DFT results

crystal  symmetry  case  observed  theory  remark  result
NbW  I4₁/amd  ε_biax = -3% in the (110) plane  -  LDA  -  theoretical band gap 0.00 eV
KPdIn  F4̄3m  under 3 GPa pressure  -  PBE  -  theoretical band gap 0.00 eV
TiSnS₄  P2/m  -  -  PBE+D3(BJ)  -  volume 20.5 Å³/atom
Pb₅Ge₁₁  P3m1  ε_biax = +3% in the (0001) plane  -  PBEsol  -  volume 29.2 Å³/atom
Pt₈GeSi₇  Pm  under uniaxial strain of -1% in the [001] direction  -  PBEsol  -  lattice constant a 5.953 Å; lattice constant b 3.629 Å; lattice constant c 11.11 Å; density 12.66 g/cm³; mean distance to the nearest neighbour 2.420 Å; shortest distance from Ge to its first shell of neighbours 2.495 Å
carbon  R3̄m  under uniaxial strain of +0.5% in the [112̄0] direction  unstrained C (diamond, Fd-3m): highest zone-centre phonon = 1332 cm⁻¹ (single crystal, T2g, Raman)  rVV10  without LO-TO splitting  highest zone-center phonon 1555 cm-1
Zn₂HfSnO₆  R3  -  -  HSE06@PBE  -  theoretical smallest direct gap 4.577 eV
LiPtF₆  R3̄  under uniaxial strain of -1% in the [0001] direction  -  AM05  -  volume 11.8 Å³/atom